Calculated properties

GaN, Au-for-Ga substitution (Au_Ga), charge -1, spin 1/2, about C3v symmetry, nucleus: Au with 4 N at 2.15 to 2.22 Å, part of the defect and with the most spin by DD-PBE0 on HSE06 geometries (remark: transition-metal guests' couplings missed their lab check; the orbital term is left out, and may be large) -> isotropic ¹⁹⁷Au hyperfine coupling a -105 MHz, axial ¹⁹⁷Au hyperfine coupling b (A∥ = a + 2b) 26.2 MHz